Computed values

compound  symmetry  method  E_form [eV/atom]  experimental value
CaMg2  P6_3/mmc, no. 194  vdW-DF-cx  -0.1  formation enthalpy -40.2 kJ/mol, or -0.139 eV/atom (Laves phase, 298 K, Sn solution calorimetry)
alpha-magnesium hydride  -  r²SCANh  -0.3  formation enthalpy -75.3 kJ/mol (rutile)
tantalum nickel sulfide  Cmcm, no. 63  BEEF-vdW  -0.9  -
cobalt ferrite  Imma, no. 74  BEEF-vdW  -1.2  CoFe2O4 (Fd-3m): formation enthalpy -1089 kJ/mol (298 K)
tetragonal CsAuCl3 perovskite  I4/mmm  HSE06  -1.1  -
NaInSe2  R-3m, no. 166  revPBE+D3  -0.9  -
erbium chloride  C2/m, no. 12  LDA  -2.5  formation enthalpy -998.7 kJ/mol (298 K)
Cs2SnI6  Fm-3m  rev-vdW-DF2  -0.9  -